Simulation summary

Ir$_3$Co$_7$ intermetallic in P3m1, 5 GPa; DFT (r2SCAN); net moment: 1.4 μB/atom
BaPbTi2O6 in Cm; hybrid DFT (HSE06); calculated smallest direct gap: 3.772 eV